r2SCAN+rVV10 predicts that the Mössbauer hyperfine parameters of 121Sb in AsBiSb2Y4 [P2/m] has a ⟨δ⟩ relative to InSb of 1.47 mm/s.
r²SCAN gives Au2ZrGa [Fm-3m] an electronic DOS at the Fermi energy of 0.30 per eV per atom.